Computed values

According to rev-vdW-DF2//r2SCAN+rVV10, the reaction O-H* + SiMe(OMe)3 → O-SiMe(OMe)2* + MeOH (first ligand exchange) on OH-covered a-SiO2 with 4.1 OH sites per nm² (periodic cell with a 1.45 nm² cross section) (remark: r2SCAN+rVV10 missed its lab check on barriers; one patch of a glass that a learned potential made) has an activation barrier (from the adsorbed state) of 1.21 eV, a transition-state energy (relative to the separated reactants) of -0.02 eV, a reverse barrier (from the adsorbed products) of 1.12 eV and an overall barrier (largest rise from any state to a later one, desorption included) of 1.21 eV.